Calculated properties

According to r²SCAN, Ir3MnZr2Si4 (P-4m2) has a resistivity–mean free path product along the worst axis of 34.0 ×10⁻¹⁶ Ω m².
According to r²SCAN, Pd2CaSr2 (Immm) has a resistivity–mean free path product along the worst axis of 32.2 ×10⁻¹⁶ Ω m².
At the r²SCAN level, CoFe3 (Cmmm) shows a resistivity–mean free path product along the worst axis of 11.2 ×10⁻¹⁶ Ω m² and a degree of transport spin polarisation of 65 %.
At the r²SCAN level, Hg2CuF8 (C2/m) shows a resistivity–mean free path product along the worst axis of 985 ×10⁻¹⁶ Ω m².
According to r²SCAN, RhNiZrSi2 (I-4m2) has a resistivity–mean free path product along the worst axis of 20.3 ×10⁻¹⁶ Ω m².
At the r²SCAN level, In3Cu2La3 (C2/m) shows a resistivity–mean free path product along the worst axis of 30.1 ×10⁻¹⁶ Ω m².
According to r²SCAN, Au2Ag3Mg (Cmmm) has a resistivity–mean free path product along the worst axis of 11.0 ×10⁻¹⁶ Ω m².
At the r²SCAN level, BaMg5Al2 (Immm) shows a resistivity–mean free path product along the worst axis of 20.9 ×10⁻¹⁶ Ω m².